Calculated properties

- ScNiP [F-43m]: r2SCAN+rVV10 static dielectric constant ε_0 18.7
- Li3ClF6 [Cm, #8]: HSE06 static dielectric constant ε_0 13.1
- Rb2CaHf3O8 (rubidium calcium hafnium oxide) [R-3m, #166]: r2SCAN static dielectric constant ε_0 15.4
- LiTl2InF6 (lithium thallium indium fluoride) [Fm-3m, #225]: HSE06 static dielectric constant ε_0 28.8